First-principles data

r²SCAN predicts that fluorine at the Σ7 twist grain boundary on the (0001) plane of hcp ruthenium (0.75 solute atoms per nm²) (remark: this method missed its lab check) has a segregation energy at the most stable site, relative to the most stable site in bulk Ru (negative = bound) of -1.61 eV.